Task: estimate the DFT-LDA result for the (110) surface of Nb2VMo (Fm-3m) (11.2 Å film) (remark: doubtful: it includes the strain energy of another functional's geometry).
Answer: surface energy 2.69 J/m²

Task: estimate the MS-PBEl result for a (0001) slab of Cu₂Rh₂Zn₃ (No. 166) (slab thickness = 18.1 Å) (remark: doubtful: it includes the strain energy of another functional's geometry).
Answer: surface energy 1.46 J/m²